Q: What does PBEsol on r2SCAN geometries give for Cu-for-Hf substitution in amorphous Hf<sub>41</sub>Si<sub>11</sub>N<sub>48</sub> (site-averaged) (remark: not checked against measurements; a learned potential made the glass; sites were chosen for an easy hop of the host's atom)?
A: The migration barrier into a neighboring Hf vacancy is 0.33 eV.